Relaxed structures from a DFT study of interstitial Be at the P core of the 90° Shockley partial in InP (F-43m)

They can include metastable forms and reference structures, such as a clean host or a free molecule. Learned potentials proposed many of the starting structures, and made any amorphous part.

The host after the guest has left (288 In and 288 P atoms), relaxed in r2SCAN:
576
Lattice="20.4103 -20.5032 0.021 22.9027 20.5032 -0.0398 0 0 16.707" pbc="T T T"
P 16.199 -14.196 0.045
P 23.493 -14.1 0.028
In 18.628 -13.303 0.046
P 11.397 -10.661 0.024
P 18.648 -10.732 0.025
In 21.068 -9.859 0.014
In 13.831 -9.82 0.014
P 21.14 -7.297 0.004
In 8.955 -6.358 0.032
In 16.34 -6.418 0.006
P 16.49 -3.863 -0.001
P 8.858 -3.804 0.045
In 33.288 -2.944 0.006
P 7.911 2.99 -0.003
In 39.145 3.721 0.03
In 31.708 3.847 0.027
P 31.816 6.411 0.007
In 34.251 7.26 -0.018
P 27.046 9.831 -0.017
In 15.031 10.638 -0.018
In 22.25 10.634 -0.025
In 29.462 10.696 -0.002
P 15.019 13.193 0.007
P 22.223 13.185 -0.006
P 29.444 13.257 -0.001
In 24.614 14.074 -0.005
P 24.502 16.63 0.018
P 21.196 -17.54 0.071
In 23.593 -16.656 0.056
In 3.998 -2.984 0.053
P 3.574 -0.447 0.133
P 33.763 -0.411 0.101
In 1.168 0.421 0.112
In 8.175 0.414 0.064
In 19.742 17.299 0.07
In 14.525 0.585 0.204
P 39.634 -0.698 0.477
P 37.611 -0.635 1.423
In 12.039 0.6 1.476
P 12.758 -3.723 1.95
In 36.79 -3.09 1.933
P 30.012 -0.474 1.924
P 31.933 -7.283 2.039
In 12.679 -6.303 2.046
P 27.274 -3.858 2.028
In 29.676 -3.022 1.998
In 25.283 0.451 2.041
P 11.397 3.042 2.023
In 35.465 3.731 2.018
In 13.761 3.943 2.043
In 9.063 7.314 2.027
P 18.633 13.153 2.042
P 17.586 -17.587 2.138
In 19.991 -16.672 2.15
P 19.885 -14.12 2.126
P 27.078 -14.042 2.077
In 14.998 -13.289 2.127
In 22.296 -13.255 2.115
P 15.027 -10.709 2.111
P 22.283 -10.698 2.099
P 29.477 -10.64 2.059
In 17.456 -9.847 2.113
In 24.685 -9.824 2.086
In 31.892 -9.835 2.053
In 10.203 -9.749 2.118
P 17.522 -7.28 2.11
P 24.744 -7.27 2.071
P 10.232 -7.165 2.119
In 19.951 -6.427 2.094
In 27.147 -6.414 2.051
In 34.299 -6.346 2.113
P 20.104 -3.868 2.094
In 22.529 -2.994 2.067
In 15.287 -2.944 2.067
P 15.886 -0.454 2.124
P 22.874 -0.448 2.073
In 18.263 0.4 2.101
P 32.965 2.923 2.113
P 4.372 2.983 2.121
P 18.481 2.957 2.067
P 25.647 2.992 2.059
In 20.875 3.819 2.063
In 6.737 3.912 2.06
In 28.083 3.865 2.072
P 35.469 6.325 2.055
P 20.994 6.374 2.055
P 28.201 6.425 2.072
P 13.818 6.479 2.061
In 23.392 7.247 2.061
In 16.227 7.252 2.059
In 30.632 7.271 2.112
P 16.242 9.8 2.057
P 23.445 9.803 2.07
P 30.69 9.847 2.091
In 18.648 10.607 2.052
In 25.845 10.689 2.075
P 25.83 13.249 2.091
In 21.027 13.991 2.098
In 28.239 14.132 2.095
In 23.298 17.467 2.117
P 5.243 -3.812 2.155
P 34.336 -3.738 2.18
In 7.661 -2.906 2.176
In 4.799 0.442 2.202
In 32.392 0.417 2.23
P 20.944 16.534 2.154
P 22.978 20.019 2.168
P 7.247 -0.369 2.292
In 41.029 0.396 2.312
P 12.289 -0.408 3.874
In 37.573 0.463 3.869
In 28.869 0.424 4.006
P 36.867 2.944 4.047
P 28.279 -7.319 4.14
In 30.693 -6.574 4.125
P 30.717 -4.053 4.063
P 23.718 -3.856 4.146
P 37.806 -3.936 4.101
In 26.125 -2.986 4.116
In 11.65 -2.879 4.11
P 26.469 -0.439 4.109
P 14.891 2.966 4.117
P 29.319 2.958 4.138
In 17.284 3.808 4.145
In 10.24 3.947 4.124
In 24.457 3.851 4.146
P 17.389 6.367 4.144
P 10.239 6.491 4.117
In 19.79 7.207 4.141
In 34.276 7.247 4.145
In 12.638 7.302 4.149
P 12.642 9.845 4.14
P 19.838 9.759 4.136
In 15.047 10.644 4.135
P 15.049 13.196 4.14
In 17.442 14.014 4.119
In 23.6 -16.664 4.234
P 16.273 -14.11 4.21
P 23.49 -14.11 4.205
In 18.692 -13.253 4.216
In 25.888 -13.248 4.184
P 11.409 -10.671 4.193
P 18.68 -10.696 4.198
P 25.86 -10.696 4.172
In 28.258 -9.86 4.151
In 13.83 -9.779 4.189
In 21.095 -9.839 4.188
P 21.158 -7.282 4.176
P 13.866 -7.193 4.169
In 16.32 -6.383 4.196
In 23.566 -6.41 4.158
In 9.035 -6.221 4.212
P 16.437 -3.82 4.201
P 9.071 -3.617 4.237
In 3.972 -2.987 4.241
In 18.907 -2.991 4.182
P 19.325 -0.456 4.242
In 14.694 0.391 4.201
In 21.745 0.412 4.191
P 22.051 2.96 4.152
P 7.846 3.114 4.175
In 31.81 3.759 4.235
In 39.291 3.839 4.173
P 31.852 6.35 4.191
P 24.593 6.409 4.15
In 27 7.298 4.153
P 27.072 9.863 4.163
In 22.234 10.624 4.162
In 29.489 10.756 4.168
P 22.219 13.175 4.188
P 29.513 13.334 4.179
In 24.603 14.073 4.183
P 24.486 16.628 4.217
In 19.747 17.464 4.21
P 21.194 -17.53 4.251
In 33.005 -3.07 4.291
P 3.576 -0.445 4.259
In 1.184 0.434 4.296
P 39.891 -0.485 4.376
In 8.332 0.599 4.434
P 32.297 -0.601 4.84
In 10.822 0.59 5.688
P 36.246 -0.479 5.84
P 30.289 -0.609 5.868
In 29.651 -3.099 6.132
In 36.561 -3.032 6.118
P 29.447 -10.674 6.246
P 24.735 -7.273 6.249
P 31.863 -7.325 6.245
In 27.139 -6.435 6.231
P 27.251 -3.881 6.209
In 22.561 -2.996 6.244
P 22.96 -0.456 6.248
In 25.368 0.443 6.222
P 11.402 3.044 6.189
P 18.45 2.956 6.242
P 25.662 2.991 6.225
In 20.856 3.807 6.231
In 35.641 3.841 6.181
In 13.794 3.86 6.22
In 28.091 3.86 6.195
P 13.811 6.42 6.223
P 20.985 6.363 6.226
P 28.208 6.421 6.23
P 35.546 6.404 6.217
In 16.211 7.236 6.227
In 23.382 7.242 6.235
In 9.046 7.282 6.221
In 30.634 7.286 6.244
P 16.236 9.787 6.218
P 23.44 9.798 6.249
In 18.64 10.607 6.214
P 18.63 13.157 6.196
P 17.588 -17.521 6.347
In 20.005 -16.661 6.348
P 19.895 -14.107 6.313
P 27.059 -14.065 6.291
In 22.304 -13.252 6.298
In 15.062 -13.233 6.296
P 15.055 -10.666 6.276
P 22.283 -10.695 6.28
In 31.853 -9.866 6.257
In 17.484 -9.827 6.286
In 24.683 -9.827 6.258
In 10.207 -9.75 6.276
P 17.545 -7.268 6.27
P 10.234 -7.166 6.294
In 34.263 -6.529 6.256
In 19.973 -6.419 6.266
In 12.68 -6.303 6.283
P 34.245 -3.988 6.282
P 20.132 -3.865 6.254
P 5.213 -3.834 6.325
P 12.746 -3.718 6.291
In 7.622 -2.907 6.31
In 15.255 -2.926 6.313
In 18.094 0.411 6.316
P 33.216 2.945 6.291
P 4.34 2.983 6.323
In 6.722 3.888 6.294
P 30.691 9.858 6.25
In 25.838 10.683 6.25
P 25.818 13.241 6.272
In 21.008 14.042 6.26
In 28.225 14.119 6.263
P 20.912 16.598 6.297
In 23.279 17.5 6.307
P 6.97 -0.424 6.378
P 15.634 -0.386 6.427
In 4.598 0.428 6.407
In 40.977 0.46 6.45
P 22.954 20.054 6.369
In 33.922 0.46 6.47
In 37.345 0.42 7.98
P 10.552 -0.439 8.062
P 37.739 -3.967 8.188
P 26.664 -0.436 8.232
In 29.145 0.445 8.157
P 29.367 2.991 8.243
In 28.267 -9.818 8.331
P 28.311 -7.265 8.327
P 13.906 -7.238 8.346
In 23.574 -6.407 8.345
In 30.711 -6.433 8.324
P 30.775 -3.87 8.285
P 23.744 -3.847 8.333
In 26.162 -2.97 8.309
In 11.278 -2.903 8.287
P 19.364 -0.47 8.34
In 21.776 0.41 8.321
P 36.832 2.939 8.281
P 22.045 2.96 8.318
P 14.971 3.1 8.331
In 24.455 3.842 8.307
In 31.836 3.82 8.307
In 10.266 3.9 8.292
In 17.348 3.888 8.332
P 10.23 6.448 8.304
P 17.418 6.431 8.321
P 24.583 6.397 8.32
P 31.858 6.394 8.315
In 19.819 7.237 8.312
In 12.632 7.256 8.313
In 26.993 7.27 8.316
In 34.284 7.271 8.297
P 12.634 9.801 8.316
P 19.852 9.782 8.297
P 27.048 9.83 8.336
In 15.045 10.59 8.316
In 22.24 10.659 8.331
In 29.46 10.705 8.339
P 15.031 13.133 8.319
P 22.212 13.214 8.349
In 17.412 13.985 8.261
In 19.664 17.457 8.347
In 23.571 -16.668 8.433
P 16.26 -14.109 8.403
P 23.481 -14.11 8.396
In 18.682 -13.256 8.402
In 25.868 -13.206 8.365
P 11.411 -10.652 8.364
P 18.676 -10.694 8.383
P 25.863 -10.658 8.353
In 13.845 -9.809 8.372
In 21.093 -9.835 8.371
P 21.16 -7.275 8.361
In 8.956 -6.354 8.386
In 16.35 -6.409 8.365
P 16.502 -3.856 8.355
P 8.857 -3.801 8.407
In 33.185 -3.139 8.416
In 3.978 -2.976 8.43
In 18.952 -3.005 8.351
P 39.687 -0.493 8.444
In 8.165 0.412 8.445
P 7.904 2.986 8.36
In 39.244 3.834 8.387
P 29.444 13.264 8.354
In 24.603 14.095 8.362
P 24.478 16.652 8.402
P 21.166 -17.539 8.465
P 3.505 -0.444 8.543
In 1.074 0.414 8.572
In 14.52 0.586 8.559
P 33.901 -0.664 8.827
P 35.903 -0.682 9.779
In 12.04 0.597 9.836
P 12.764 -3.724 10.302
In 36.548 -3.179 10.26
P 30.066 -0.448 10.349
In 25.422 0.425 10.338
In 35.446 3.774 10.338
P 18.623 13.13 10.335
P 27.058 -14.055 10.44
P 29.437 -10.667 10.42
In 31.842 -9.874 10.419
In 24.68 -9.826 10.448
P 24.747 -7.27 10.435
P 31.844 -7.33 10.414
In 27.149 -6.405 10.42
In 12.685 -6.302 10.401
P 20.131 -3.862 10.449
P 27.292 -3.846 10.409
In 22.564 -2.988 10.422
In 29.694 -2.998 10.403
In 15.293 -2.941 10.42
P 22.97 -0.446 10.4
In 18.266 0.407 10.449
P 11.397 3.038 10.38
P 18.48 2.965 10.417
P 25.675 2.979 10.375
P 32.95 2.96 10.441
In 20.876 3.822 10.411
In 28.11 3.835 10.35
In 6.726 3.902 10.422
In 13.76 3.938 10.398
P 20.993 6.376 10.403
P 28.217 6.402 10.387
P 35.468 6.356 10.383
P 13.817 6.471 10.419
In 16.228 7.241 10.416
In 9.042 7.293 10.386
In 23.391 7.251 10.409
In 30.637 7.283 10.4
P 16.239 9.784 10.414
P 23.443 9.808 10.415
P 30.693 9.855 10.419
In 18.645 10.588 10.38
In 25.845 10.69 10.426
P 25.825 13.252 10.447
In 20.984 14.048 10.424
P 20.852 16.611 10.447
P 19.861 -14.142 10.499
In 15.004 -13.289 10.489
In 22.275 -13.267 10.482
P 15.034 -10.707 10.472
P 22.276 -10.707 10.46
In 17.462 -9.845 10.474
In 10.207 -9.745 10.456
P 17.533 -7.277 10.468
P 10.238 -7.163 10.467
In 34.259 -6.611 10.452
In 19.963 -6.422 10.452
P 34.232 -4.088 10.493
P 5.232 -3.811 10.52
In 7.652 -2.907 10.537
P 15.892 -0.45 10.472
P 4.361 2.975 10.492
In 28.235 14.132 10.451
In 23.221 17.502 10.478
P 17.51 -17.569 10.562
In 19.949 -16.702 10.552
In 4.751 0.431 10.594
In 32.429 0.448 10.597
P 22.667 20.031 10.592
P 7.211 -0.373 10.664
In 40.596 0.383 10.652
P 12.305 -0.417 12.226
In 35.85 0.388 12.167
P 37.776 -4.072 12.311
P 36.567 2.864 12.447
In 17.433 13.901 12.424
In 25.881 -13.234 12.544
P 11.405 -10.653 12.539
P 25.871 -10.676 12.532
In 21.068 -9.868 12.547
In 13.83 -9.781 12.547
In 28.27 -9.812 12.513
P 21.153 -7.304 12.534
P 28.32 -7.258 12.509
P 13.869 -7.196 12.524
In 23.563 -6.417 12.522
In 30.723 -6.424 12.506
P 23.733 -3.86 12.51
P 30.818 -3.865 12.501
In 18.913 -2.988 12.525
In 26.145 -2.978 12.502
In 11.654 -2.885 12.461
P 26.509 -0.432 12.474
In 21.776 0.41 12.502
In 28.917 0.466 12.454
P 14.897 2.964 12.47
P 22.065 2.961 12.491
P 29.268 3.005 12.473
P 7.852 3.109 12.527
In 17.288 3.812 12.5
In 24.478 3.838 12.473
In 10.243 3.944 12.479
In 31.711 3.869 12.509
P 17.39 6.37 12.506
P 24.603 6.399 12.486
P 31.821 6.427 12.508
P 10.235 6.485 12.472
In 19.794 7.204 12.491
In 12.632 7.288 12.507
In 27.016 7.278 12.481
In 34.256 7.273 12.473
P 12.63 9.827 12.493
P 19.835 9.755 12.475
P 27.078 9.846 12.502
In 15.045 10.583 12.515
In 22.226 10.635 12.499
In 29.495 10.743 12.511
P 15.038 13.118 12.524
P 22.194 13.192 12.505
P 29.517 13.321 12.525
In 24.583 14.08 12.529
P 21.177 -17.545 12.631
In 23.586 -16.668 12.599
P 16.184 -14.234 12.584
P 23.481 -14.112 12.567
In 18.613 -13.324 12.579
P 18.649 -10.751 12.557
In 16.322 -6.383 12.55
In 9.038 -6.23 12.563
P 16.443 -3.819 12.551
P 9.077 -3.625 12.584
In 3.938 -2.984 12.594
In 33.21 -3.03 12.553
P 3.448 -0.45 12.621
P 19.347 -0.453 12.576
In 14.705 0.391 12.552
In 39.079 3.671 12.579
P 24.444 16.64 12.557
In 19.676 17.372 12.58
P 33.512 -0.481 12.685
In 1.008 0.402 12.676
In 8.354 0.596 12.773
P 39.414 -0.636 12.988
P 37.346 -0.678 13.925
In 10.838 0.592 14.027
In 36.769 -3.167 14.419
P 11.408 3.044 14.543
In 35.349 3.829 14.521
P 18.628 13.118 14.534
P 27.07 -14.05 14.64
P 15.025 -10.718 14.631
P 22.273 -10.71 14.636
P 29.464 -10.646 14.597
In 17.453 -9.861 14.638
In 10.205 -9.755 14.634
In 24.677 -9.823 14.615
In 31.867 -9.822 14.597
P 17.529 -7.296 14.622
P 24.748 -7.265 14.61
P 31.906 -7.271 14.588
P 10.234 -7.171 14.648
In 34.309 -6.461 14.62
In 19.956 -6.436 14.617
In 27.153 -6.396 14.598
In 12.679 -6.306 14.634
P 20.114 -3.879 14.602
P 34.368 -3.899 14.628
P 27.301 -3.839 14.593
P 12.749 -3.721 14.642
In 22.54 -3.004 14.59
In 29.702 -2.967 14.592
In 7.625 -2.914 14.648
P 22.925 -0.462 14.588
P 30.049 -0.419 14.563
In 25.323 0.447 14.554
P 18.461 2.956 14.592
P 25.648 2.992 14.577
P 32.883 2.997 14.623
In 20.87 3.807 14.577
In 6.737 3.902 14.639
In 13.801 3.855 14.575
In 28.071 3.876 14.571
P 13.815 6.412 14.577
P 20.991 6.366 14.579
P 28.201 6.433 14.585
P 35.439 6.391 14.574
In 16.213 7.229 14.597
In 23.393 7.236 14.576
In 9.056 7.305 14.57
In 30.626 7.293 14.608
P 16.234 9.779 14.609
P 23.439 9.794 14.584
P 30.687 9.862 14.609
In 18.644 10.576 14.566
In 25.843 10.669 14.591
P 25.817 13.229 14.604
In 21.009 13.993 14.612
In 28.226 14.106 14.607
P 20.902 16.543 14.647
In 19.941 -16.708 14.705
P 19.85 -14.15 14.668
In 14.987 -13.3 14.654
In 22.268 -13.272 14.652
P 5.216 -3.844 14.654
In 15.257 -2.925 14.662
P 6.982 -0.43 14.698
In 4.615 0.427 14.701
In 18.106 0.41 14.653
P 40.408 2.893 14.676
P 4.363 2.984 14.662
In 23.251 17.491 14.663
P 15.643 -0.387 14.777
In 32.454 0.47 14.78
P 22.755 20.03 14.778
In 40.688 0.357 14.946
In 36.257 0.415 16.271
P 10.561 -0.438 16.398
P 37.808 -4.079 16.559
P 30.898 -3.843 16.649
In 11.279 -2.903 16.634
In 28.836 0.473 16.599
P 36.635 2.932 16.564
In 10.271 3.907 16.641
In 17.441 13.899 16.631
In 25.88 -13.192 16.712
P 25.881 -10.643 16.702
In 28.288 -9.796 16.684
P 13.896 -7.247 16.698
P 28.348 -7.242 16.678
In 23.551 -6.421 16.695
In 30.753 -6.401 16.674
P 23.702 -3.863 16.685
In 18.937 -3.012 16.698
In 26.107 -2.976 16.661
P 19.347 -0.476 16.69
P 26.44 -0.428 16.66
In 21.751 0.414 16.665
P 22.045 2.961 16.674
P 29.253 3.006 16.673
P 14.976 3.099 16.687
In 24.456 3.844 16.67
In 17.356 3.88 16.686
P 17.426 6.423 16.683
P 24.584 6.399 16.674
P 10.236 6.457 16.65
In 19.824 7.239 16.67
In 12.638 7.264 16.659
In 26.995 7.272 16.683
P 12.639 9.811 16.651
P 19.851 9.786 16.667
